{"compound": "gaseous SiH2I2", "system": "name: diiodosilane", "method": "G0W0@ωB97X-D3(BJ)//ωB97X-D3(BJ)", "remark": "not checked against measurements", "binding energy of occupied level 8 counted down from the HOMO, degenerate levels counted once [eV]": 21.2, "binding energy of occupied level 9 counted down from the HOMO, degenerate levels counted once [eV]": 22.2}
{"compound": "gaseous ZnMe2(NMe3)", "system": "name: dimethyl(trimethylamine)zinc", "method": "G0W0@ωB97X-D3(BJ)//ωB97X-D3(BJ)", "remark": "not checked against measurements", "binding energy of occupied level 8 counted down from the HOMO, degenerate levels counted once [eV]": 13.6, "binding energy of occupied level 9 counted down from the HOMO, degenerate levels counted once [eV]": 13.9, "binding energy of occupied level 10 counted down from the HOMO, degenerate levels counted once [eV]": 14.6, "binding energy of occupied level 11 counted down from the HOMO, degenerate levels counted once [eV]": 15.4, "binding energy of occupied level 12 counted down from the HOMO, degenerate levels counted once [eV]": 16.6, "binding energy of occupied level 13 counted down from the HOMO, degenerate levels counted once [eV]": 17.0}
{"compound": "gaseous Zn(vinyl)2", "system": "name: divinylzinc", "method": "G0W0@ωB97X-D3(BJ)//ωB97X-D3(BJ)", "remark": "not checked against measurements", "binding energy of occupied level 8 counted down from the HOMO, degenerate levels counted once [eV]": 16.6, "binding energy of occupied level 9 counted down from the HOMO, degenerate levels counted once [eV]": 16.9, "binding energy of occupied level 10 counted down from the HOMO, degenerate levels counted once [eV]": 16.9, "binding energy of occupied level 11 counted down from the HOMO, degenerate levels counted once [eV]": 18.6, "binding energy of occupied level 12 counted down from the HOMO, degenerate levels counted once [eV]": 18.9, "binding energy of occupied level 13 counted down from the HOMO, degenerate levels counted once [eV]": 23.9}
{"compound": "gaseous GeBr3I", "system": "name: tribromoiodogermane", "method": "G0W0@ωB97X-D3(BJ)//ωB97X-D3(BJ)", "remark": "not checked against measurements", "binding energy of occupied level 8 counted down from the HOMO, degenerate levels counted once [eV]": 22.0, "binding energy of occupied level 9 counted down from the HOMO, degenerate levels counted once [eV]": 24.5, "binding energy of occupied level 10 counted down from the HOMO, degenerate levels counted once [eV]": 25.4}
{"compound": "gaseous InMe2(iPr-amd)", "system": "name: (N,N'-diisopropylacetamidinato)dimethylindium", "method": "G0W0@ωB97X-D3(BJ)//ωB97X-D3(BJ)", "remark": "not checked against measurements", "binding energy of occupied level 8 counted down from the HOMO, degenerate levels counted once [eV]": 12.6, "binding energy of occupied level 9 counted down from the HOMO, degenerate levels counted once [eV]": 12.8, "binding energy of occupied level 10 counted down from the HOMO, degenerate levels counted once [eV]": 13.3, "binding energy of occupied level 11 counted down from the HOMO, degenerate levels counted once [eV]": 13.6, "binding energy of occupied level 12 counted down from the HOMO, degenerate levels counted once [eV]": 13.7, "binding energy of occupied level 13 counted down from the HOMO, degenerate levels counted once [eV]": 14.0}
{"compound": "gaseous ZnMe(NMe2)", "system": "name: (dimethylamido)(methyl)zinc", "method": "G0W0@ωB97X-D3(BJ)//ωB97X-D3(BJ)", "remark": "not checked against measurements", "binding energy of occupied level 8 counted down from the HOMO, degenerate levels counted once [eV]": 15.0, "binding energy of occupied level 9 counted down from the HOMO, degenerate levels counted once [eV]": 15.3, "binding energy of occupied level 10 counted down from the HOMO, degenerate levels counted once [eV]": 16.7, "binding energy of occupied level 11 counted down from the HOMO, degenerate levels counted once [eV]": 16.7, "binding energy of occupied level 12 counted down from the HOMO, degenerate levels counted once [eV]": 16.7, "binding energy of occupied level 13 counted down from the HOMO, degenerate levels counted once [eV]": 19.9}
{"compound": "gaseous ZnMe(NEt2)", "system": "name: (diethylamido)(methyl)zinc", "method": "G0W0@ωB97X-D3(BJ)//ωB97X-D3(BJ)", "remark": "not checked against measurements", "binding energy of occupied level 8 counted down from the HOMO, degenerate levels counted once [eV]": 14.5, "binding energy of occupied level 9 counted down from the HOMO, degenerate levels counted once [eV]": 15.2, "binding energy of occupied level 10 counted down from the HOMO, degenerate levels counted once [eV]": 15.5, "binding energy of occupied level 11 counted down from the HOMO, degenerate levels counted once [eV]": 15.8, "binding energy of occupied level 12 counted down from the HOMO, degenerate levels counted once [eV]": 16.5, "binding energy of occupied level 13 counted down from the HOMO, degenerate levels counted once [eV]": 16.5}
{"compound": "gaseous GeMe3(SiH3)", "system": "name: trimethyl(silyl)germane", "method": "G0W0@ωB97X-D3(BJ)//ωB97X-D3(BJ)", "remark": "not checked against measurements", "binding energy of occupied level 8 counted down from the HOMO, degenerate levels counted once [eV]": 22.0, "binding energy of occupied level 9 counted down from the HOMO, degenerate levels counted once [eV]": 22.9}
{"compound": "gaseous Sn(GeH3)Cl3", "system": "name: trichloro(germyl)tin", "method": "G0W0@ωB97X-D3(BJ)//ωB97X-D3(BJ)", "remark": "not checked against measurements", "binding energy of occupied level 8 counted down from the HOMO, degenerate levels counted once [eV]": 19.6, "binding energy of occupied level 9 counted down from the HOMO, degenerate levels counted once [eV]": 24.7, "binding energy of occupied level 10 counted down from the HOMO, degenerate levels counted once [eV]": 25.5}
{"compound": "gaseous SnF(dmamp)", "system": "name: (1-dimethylamino-2-methyl-2-propoxo)fluorotin", "method": "G0W0@ωB97X-D3(BJ)//ωB97X-D3(BJ)", "remark": "not checked against measurements", "binding energy of occupied level 8 counted down from the HOMO, degenerate levels counted once [eV]": 13.0, "binding energy of occupied level 9 counted down from the HOMO, degenerate levels counted once [eV]": 13.8, "binding energy of occupied level 10 counted down from the HOMO, degenerate levels counted once [eV]": 14.0, "binding energy of occupied level 11 counted down from the HOMO, degenerate levels counted once [eV]": 14.4, "binding energy of occupied level 12 counted down from the HOMO, degenerate levels counted once [eV]": 14.8, "binding energy of occupied level 13 counted down from the HOMO, degenerate levels counted once [eV]": 15.3}
{"compound": "gaseous [ZnCl2]2", "system": "name: zinc dichloride dimer", "method": "G0W0@ωB97X-D3(BJ)//ωB97X-D3(BJ)", "remark": "not checked against measurements", "binding energy of occupied level 8 counted down from the HOMO, degenerate levels counted once [eV]": 15.0, "binding energy of occupied level 9 counted down from the HOMO, degenerate levels counted once [eV]": 15.2, "binding energy of occupied level 10 counted down from the HOMO, degenerate levels counted once [eV]": 18.8, "binding energy of occupied level 11 counted down from the HOMO, degenerate levels counted once [eV]": 24.7, "binding energy of occupied level 12 counted down from the HOMO, degenerate levels counted once [eV]": 25.9, "binding energy of occupied level 13 counted down from the HOMO, degenerate levels counted once [eV]": 26.3}
{"compound": "gaseous Mg(NEt2)(OH)", "system": "name: (diethylamido)(hydroxo)magnesium", "method": "G0W0@ωB97X-D3(BJ)//ωB97X-D3(BJ)", "remark": "not checked against measurements", "binding energy of occupied level 8 counted down from the HOMO, degenerate levels counted once [eV]": 13.9, "binding energy of occupied level 9 counted down from the HOMO, degenerate levels counted once [eV]": 14.5, "binding energy of occupied level 10 counted down from the HOMO, degenerate levels counted once [eV]": 15.3, "binding energy of occupied level 11 counted down from the HOMO, degenerate levels counted once [eV]": 15.8, "binding energy of occupied level 12 counted down from the HOMO, degenerate levels counted once [eV]": 15.9, "binding energy of occupied level 13 counted down from the HOMO, degenerate levels counted once [eV]": 15.9}
{"compound": "gaseous SnMe3(NH2)", "system": "name: amidotrimethyltin", "method": "G0W0@ωB97X-D3(BJ)//ωB97X-D3(BJ)", "remark": "not checked against measurements", "binding energy of occupied level 8 counted down from the HOMO, degenerate levels counted once [eV]": 21.9, "binding energy of occupied level 9 counted down from the HOMO, degenerate levels counted once [eV]": 22.4, "binding energy of occupied level 10 counted down from the HOMO, degenerate levels counted once [eV]": 25.7}
{"compound": "gaseous AlMe(NMe3)", "system": "name: methyl(trimethylamine)aluminium", "method": "G0W0@ωB97X-D3(BJ)//ωB97X-D3(BJ)", "remark": "not checked against measurements", "binding energy of occupied level 8 counted down from the HOMO, degenerate levels counted once [eV]": 16.8, "binding energy of occupied level 9 counted down from the HOMO, degenerate levels counted once [eV]": 17.3, "binding energy of occupied level 10 counted down from the HOMO, degenerate levels counted once [eV]": 20.7, "binding energy of occupied level 11 counted down from the HOMO, degenerate levels counted once [eV]": 21.0, "binding energy of occupied level 12 counted down from the HOMO, degenerate levels counted once [eV]": 23.8, "binding energy of occupied level 13 counted down from the HOMO, degenerate levels counted once [eV]": 29.6}
{"compound": "gaseous GaMe2(CH2SiMe3)", "system": "name: dimethyl(trimethylsilylmethyl)gallium", "method": "G0W0@ωB97X-D3(BJ)//ωB97X-D3(BJ)", "remark": "not checked against measurements", "binding energy of occupied level 8 counted down from the HOMO, degenerate levels counted once [eV]": 14.5, "binding energy of occupied level 9 counted down from the HOMO, degenerate levels counted once [eV]": 15.4, "binding energy of occupied level 10 counted down from the HOMO, degenerate levels counted once [eV]": 21.0, "binding energy of occupied level 11 counted down from the HOMO, degenerate levels counted once [eV]": 21.5, "binding energy of occupied level 12 counted down from the HOMO, degenerate levels counted once [eV]": 21.9, "binding energy of occupied level 13 counted down from the HOMO, degenerate levels counted once [eV]": 21.9}
{"compound": "gaseous InMe3(NH3)", "system": "name: amminetrimethylindium", "method": "G0W0@ωB97X-D3(BJ)//ωB97X-D3(BJ)", "remark": "not checked against measurements", "binding energy of occupied level 8 counted down from the HOMO, degenerate levels counted once [eV]": 22.9, "binding energy of occupied level 9 counted down from the HOMO, degenerate levels counted once [eV]": 29.1}